First-principles data

rev-vdW-DF2 predicts that monoclinic Y2C3I (C2/m) has a ρ_calc of 4.97 g/cm³, a decomposition energy (negative if stable) of 33 meV atom⁻¹ and a Fermi-level density of states of 0.26 per eV per atom.
DFT (r2SCAN) gives trigonal Al3CsSi2F18 (P-3m1) a ρ_calc of 2.40 g/cm³ and a cohesive energy (E_coh) of 5.13 eV/atom.
r2SCAN+rVV10 gives NiMnF8 (P21212) a ρ_calc of 4.09 g/cm³ and a cohesive energy (E_coh) of 3.64 eV/atom.
r2SCAN+rVV10 predicts that cubic Al4Ga13Cs6Si4As13 (F-43m) has a ρ_calc of 4.99 g/cm³, a cohesive energy (E_coh) of 3.30 eV/atom and a Fermi-level density of states of 0.207 per eV per atom.
DFT (r2SCAN) predicts that trigonal Hf7SnO (hafnium tin oxide) (P3m1) has a ρ_calc of 12.93 g/cm³, a decomposition energy (negative if stable) of 87 meV atom⁻¹, a cohesive energy (E_coh) of 6.34 eV/atom and a Fermi-level density of states of 0.69 per eV per atom.
DFT (r2SCAN) gives monoclinic Hg2Mg2Ag3Tl5Na2S14 (P2_1) a ρ_calc of 5.24 g/cm³, a decomposition energy (negative if stable) of 27 meV atom⁻¹ and a cohesive energy (E_coh) of 2.94 eV/atom.
DFT (r2SCAN) gives hexagonal Sc2MgC (scandium magnesium carbide) (P6_3/mmc) a ρ_calc of 2.70 g/cm³, a cohesive energy (E_coh) of 4.70 eV/atom and a Fermi-level density of states of 0.551 per eV per atom.
vdW-DF3-opt2 gives monoclinic Tl3GeS3 (C2/m) a ρ_calc of 5.54 g/cm³.
DFT (r2SCAN) gives hexagonal RbHf5Ti2N8 (rubidium hafnium titanium nitride) (P-6m2) a ρ_calc of 10.17 g/cm³, a cohesive energy (E_coh) of 6.72 eV/atom and a Fermi-level density of states of 0.186 per eV per atom.
DFT (r2SCAN) gives orthorhombic intermetallic Au2Cd (Cmcm) a ρ_calc of 15.33 g/cm³, a decomposition energy (negative if stable) of 6 meV atom⁻¹, a cohesive energy (E_coh) of 2.81 eV/atom and a Fermi-level density of states of 0.28 per eV per atom.
DFT (r2SCAN) gives monoclinic CdAg2SiSe2S2 (C2) a ρ_calc of 5.03 g/cm³, a decomposition energy (negative if stable) of 33 meV atom⁻¹ and a cohesive energy (E_coh) of 3.30 eV/atom.
r2SCAN+U predicts that hexagonal strontium nickelate (SrNiO3) (P6_3/mmc) has a ρ_calc of 5.69 g/cm³ and a decomposition energy (negative if stable) of 93 meV atom⁻¹.
DFT (r2SCAN) gives hexagonal intermetallic NaCaPd6 (P6_3/mmc) a ρ_calc of 8.82 g/cm³, a cohesive energy (E_coh) of 3.71 eV/atom and a Fermi-level density of states of 0.951 per eV per atom.
DFT (r2SCAN) gives tetragonal intermetallic MgMo5Zn4Ga10 (I4/m) a ρ_calc of 8.23 g/cm³, a decomposition energy (negative if stable) of 23 meV atom⁻¹, a cohesive energy (E_coh) of 3.35 eV/atom and a Fermi-level density of states of 0.09 per eV per atom.
DFT (r2SCAN) gives trigonal LaHfTaO6 (lanthanum hafnium tantalum oxide) (P312) a ρ_calc of 7.66 g/cm³, a decomposition energy (negative if stable) of 49 meV atom⁻¹ and a cohesive energy (E_coh) of 7.48 eV/atom.
DFT (r2SCAN) predicts that thiospinel CuTi2S4 (Fd-3m) has a ρ_calc of 3.84 g/cm³, a decomposition energy (negative if stable) of -25 meV atom⁻¹, a cohesive energy (E_coh) of 4.94 eV/atom and a Fermi-level density of states of 0.46 per eV per atom.
DFT (r2SCAN) predicts that orthorhombic magnesium orthovanadate (Mg3V2O8) (Cmce) has a ρ_calc of 3.52 g/cm³, a decomposition energy (negative if stable) of -28 meV atom⁻¹ and a cohesive energy (E_coh) of 5.70 eV/atom. In the lab, it shows a density of 3.473 g/cm³ (orthorhombic, calculated crystallographic density).
DFT (r2SCAN) predicts that cubic Ho3Sc2Ga3O12 (holmium scandium gallium oxide) (Ia-3d) has a ρ_calc of 6.82 g/cm³ and a decomposition energy (negative if stable) of -18 meV atom⁻¹.
r2SCAN+rVV10 predicts that tetragonal BeHg15Ag8GdB7Se32 (P-4) has a ρ_calc of 7.22 g/cm³, a decomposition energy (negative if stable) of 69 meV atom⁻¹ and a cohesive energy (E_coh) of 2.98 eV/atom.
DFT (r2SCAN) gives triclinic V6Cr3H (vanadium chromium hydride) (P1) (no spin) a ρ_calc of 6.66 g/cm³, a cohesive energy (E_coh) of 4.05 eV/atom and a Fermi-level density of states of 0.896 per eV per atom.
DFT (PBEsol) predicts that orthorhombic intermetallic Li2CuAl (Pmmm) has a ρ_calc of 3.19 g/cm³, a decomposition energy (negative if stable) of 52 meV atom⁻¹ and a Fermi-level density of states of 0.35 per eV per atom.
r2SCAN+rVV10 gives tetragonal Ba2InBi2F (barium indium bismuth fluoride) (P4_2/mcm) a ρ_calc of 6.79 g/cm³ and a cohesive energy (E_coh) of 3.82 eV/atom.
DFT (r2SCAN) predicts that Ti36N42H (P3) (no spin) has a ρ_calc of 4.88 g/cm³, a cohesive energy (E_coh) of 6.49 eV/atom and a Fermi-level density of states of 0.222 per eV per atom.
r2SCAN+rVV10 predicts that pyrite-type MgSe2 (Pa-3) has a ρ_calc of 4.53 g/cm³, a decomposition energy (negative if stable) of -22 meV atom⁻¹ and a cohesive energy (E_coh) of 3.41 eV/atom.